Calculated properties

Compound & Space group & Case & Method & Remark & Result \\
\hline
underdense amorphous InGaZnO$_{4}$ of density 4.75 g/cm³ & - & O atom (neighbours Ga at 1.87 Å (which has 4 O), In at 2.09 Å (6 O), In at 2.12 Å (5 O)), pristine, quenched model 5, 1 eV broadening, energies calibrated against the measured ZnO peak & r2SCAN with a full core hole & not checked against measurements; a learned potential made the glass & peak cross-section of the O K-edge absorption (1st of 3 peaks) 0.81 Mb; peak cross-section of the O K-edge absorption (2nd of 3 peaks) 0.83 Mb; peak cross-section of the O K-edge absorption (3rd of 3 peaks) 0.94 Mb \\
wurtzite AlN & P63mc & Ca on Al's site next to Zn on Al's site, charge 0, spin 1, about C1 symmetry, nucleus: Al with 4 N at 1.86 to 1.90 Å, 1.9 Å from the atom with the most spin, the lower in isotropic coupling's size of 2 such & PBEsol on HSE06 geometries & the isotropic part lacks core polarization & isotropic ²⁷Al hyperfine coupling a -8.51 MHz; axial ²⁷Al hyperfine coupling b (A∥ = a + 2b) 0.24 MHz \\
amorphous multicomponent oxide with In, Ga and Zn cations in a mole ratio of 1:2:1 & - & Zn atom (bonded to 4 O; 3.84 Å from the defect) at an O vacancy holding one H (charge +1; as H on metal; the missing O was bonded to 1 In and 2 Ga; nearest metals Ga at 1.6 Å, Ga at 2.8 Å, In at 2.8 Å, In at 2.9 Å and Zn at 3.2 Å) & r²SCAN & such values missed their lab check; a learned potential made the glass; the sign means little, as η is near 1 & quadrupole coupling C_Q of ⁶⁷Zn -14.6 MHz; field-gradient asymmetry η 0.90 \\
Zn2SnO4 & P4122 & interstitial Ag & DD-RSH-CAM & a lower state may be missing; this method missed its lab check & lowest stable charge 0.00 e \\
amorphous In-Zn oxide (In:Zn = 1:2) & - & Zn atom (neighbours O at 1.87, 1.91 and 1.93 Å; nearest metal Zn at 2.79 Å; 2.8 Å from the defect) at an O vacancy (charge +2; the missing O was bonded to 4 Zn; nearest metals Zn at 2.0 Å, Zn at 2.4 Å, Zn at 2.8 Å, Zn at 2.8 Å and Zn at 3.1 Å) & r2SCAN ΔSCF & not checked against measurements; a learned potential made the glass; includes a lasting rearrangement of the glass; without the cell's charged background, about 0.2 eV higher per unit of positive charge & core-level Zn 2p binding-energy shift (relative to its element's mean in the defect-free film) 0.92 eV \\
interstitial H atom in the vicinity of the a-HfO$_{2}$/a-Al$_{2}$O$_{3}$ interface & - & 1.0 Å into the amorphous Al$_{2}$O$_{3}$ from interface 1, bonded to 1 O in charge +1 and to 1 Al + 1 Hf in charge -1, E$_{F}$ at the VBM of amorphous HfO$_{2}$, vs. H$_{2}$ molecules & r²SCAN & one site in one model; not checked against measurements & formation energy (charge +1) -2.26 eV; formation energy (charge -1) 3.52 eV \\
the gas-phase dissociative electron attachment e⁻ + Se(NEt2)(OH) → Se(OH) + NEt2⁻ & - & - & ωB97M-V//ωB97X-D3(BJ) & not checked against measurements & thermochemical threshold energy at 0 K 1.52 eV \\
PbZr$_{0.5}$Ti$_{0.5}$O$_{3}$(001) thin-film capacitor (polar tetragonal P4mm phase) with Ni-terminated NiAl(001) electrodes at zero bias (short circuit) & - & 16 cation planes thick, ending in (Zr,Ti)O2 below and PbO above, ordered alloy, CsCl-type NiAl strained to fit the film, abrupt single-domain model, at the top electrode & r2SCAN+rVV10 & this method missed its lab check; carriers spilled into the film in r2SCAN+rVV10, so barriers and fields reflect a pinned band edge, not the interface; includes any change in the interface's bonding & change in the electron barrier on polarization switching (pointing away from the electrode minus toward it) 0.92 eV; effective screening length 0.057 Å \\
Ti(CH$_{3}$)$_{2}$* → Ti(CH$_{2}$)(CH$_{3}$)* + H* on Si/Ti-terminated Ti$_{5}$Si$_{3}$(0001) & - & - & r2SCAN+rVV10//rev-vdW-DF2 & the same calculation in rev-vdW-DF2 missed its lab check; run without spin, with rev-vdW-DF2's change with spin added; the program warned about an electronic state & activation barrier from the adsorbed reactant 0.73 eV \\
Ta$_{5}$N$_{6}$ & P6$_{3}$/mcm & silver interstitial migration & HSE06 on r2SCAN geometries & not checked against measurements; a lower path may be missing; may be a little too low, as the path may rely on the cell's periodic images; a hybrid on so coarse a k-mesh is unreliable in a metal & migration barrier (within the (001) plane) 3.82 eV \\
the gas-phase protolysis Ta(NH2)2Br3 + NH3 → Ta(NH2)3Br2 + HBr & - & - & transition-state theory with Eckart tunneling on PW6B95-D3(BJ)//ωB97X-D3(BJ) & the same calculation in ωB97M-V missed its lab check on rates & log10 of the rate constant in cm³ molecule⁻¹ s⁻¹ (100 °C, high-pressure limit) -19.0; log10 of the rate constant in cm³ molecule⁻¹ s⁻¹ (200 °C, high-pressure limit) -17.9; log10 of the rate constant in cm³ molecule⁻¹ s⁻¹ (300 °C, high-pressure limit) -17.1; log10 of the rate constant in cm³ molecule⁻¹ s⁻¹ (400 °C, high-pressure limit) -16.5 \\
Ru thermal ALD on Ru(10$\bar{1}$1) with Ru(dmpd)2 as precursor and O$_{2}$ as co-reactant & - & doses: 10 Pa for 2 s then 100 Pa for 10 s, with 5 s purges, dmpd: 2,4-dimethylpentadienyl & a mean-field microkinetic model on RPBE//rev-vdW-DF2 (worse than guessing on published processes) & this model missed its lab check; the model has no sink for the precursor's carbon, so any that stays limits growth; saturation is unsure, as dense layers rebuild the surface; no growth of Ru, with solid RuO2 favoured; that may be false, as this functional puts deposition too far uphill & net Ru growth per cycle (100 °C) 0.00 atoms/nm²; net Ru growth per cycle (200 °C) 0.00 atoms/nm² \\